DFT results

## rhombohedral Sr3GeN3 (R-3)
DFT (r2SCAN) results
remark: without LO-TO splitting
ω_max(Γ): 591 cm-1

## rhombohedral NaBa3BiO6 (R-3c), electrons
r²SCAN + SOC results
peak thermoelectric power factor per relaxation time at 300 K: 2.9 ×10¹⁰ W/(m K² s)
peak thermoelectric power factor per relaxation time at 600 K: 7.5 ×10¹⁰ W/(m K² s)
peak thermoelectric power factor per relaxation time at 900 K: 12 ×10¹⁰ W/(m K² s)

## rhombohedral NaSr3RhO6 (R-3c)
DFT (r2SCAN) results
1D u_rms(Na) at 298 K: 0.095 Å
1D u_rms(Sr) at 298 K: 0.078 Å
1D u_rms(Rh) at 298 K: 0.059 Å
1D u_rms(O) at 298 K: 0.084 Å

## MnTi2SbO8 (Cmmm), at 300 K
r²SCAN+U results
ω at 50% κph accumulation (100 nm grains): 135 cm-1
ω at 90% κph accumulation (100 nm grains): 305 cm-1

## DyAl (Pbcm)
DFT (r2SCAN) results
Drude plasma energy: 2.3 eV
vF,rms: 0.30 ×10⁶ m/s
total density of states at EF (spin up + spin down): 0.52 per eV per atom
electron–phonon coupling constant λ: 0.31
λtr: 0.32
phonon energy at which the cumulative transport electron-phonon coupling reaches half its total: 12 meV

## orthorhombic BaCaGe (Pnma)
r²SCAN + SOC results
remark: The undoped crystal's own electrons and holes change the coefficient by 10 μV/K or more up to 10¹⁹ per cm³ at 600 K and up to 10²⁰ at 900 K, and the second set's often at heavier doping and lower temperature too. Those values, of which some even have their sign reversed, hang on the gap, and on giving electrons and holes the same relaxation time. r2SCAN usually makes a gap too narrow. HSE06 gives these bands a gap of 0.68 eV
σ/τ at zero doping and T = 300 K: 0.00019 ×10¹⁸ per Ω m s
σ/τ at zero doping and T = 600 K: 0.052 ×10¹⁸ per Ω m s
σ/τ at zero doping and T = 900 K: 0.42 ×10¹⁸ per Ω m s

## antifluorite K2Se (Fm-3m), at a temperature of 300 K
r²SCAN+rVV10 results
median MFP of heat-carrying phonons: 14 nm
median velocity of the phonons responsible for heat conduction: 1.9 km s⁻¹
median τph (heat carriers): 6.6 ps

## tetragonal Cu2WSe4 (P-42m)
r²SCAN and r²SCAN+rVV10 results
max. EO coefficient rij: 1.56 pm/V
maximum n³r: 24.8 pm/V
maximum n³r/ε with ε along the applied field: 3.41 pm/V

## rhombohedral SnP2S6 (R3)
r²SCAN+rVV10 and r²SCAN results
C15: 2.5 GPa

## chalcopyrite MgSiP2, at a temperature of 600 K
DFT (r2SCAN) results
lattice thermal conductivity κL: 12 W m⁻¹ K⁻¹
lattice thermal conductivity κl in the absence of isotopic disorder: 12 W m⁻¹ K⁻¹
lattice contribution to the thermal conductivity with 100 nm grains: 6.7 W m⁻¹ K⁻¹
lattice thermal diffusivity αL: 6.2 mm²/s
volumetric heat capacity at constant volume: 1.89 MJ/(m³ K)
anharmonic linewidth/frequency (heat-capacity-weighted, %): 1.4

## orthorhombic SrThBr6 (Pmma)
r²SCAN+rVV10 results
enthalpy of formation: -2.11 eV/atom

## cubic CsAlO2 (Fd-3m), holes
r²SCAN + SOC results
thermopower at 300 K for a doping level of 1e+18 cm⁻³: 756 uV/K
thermopower at 300 K for a doping level of 1e+19 cm⁻³: 558 uV/K
thermopower at 300 K for a doping level of 1e+20 cm⁻³: 360 uV/K
thermopower at 300 K for a doping level of 1e+21 cm⁻³: 162 uV/K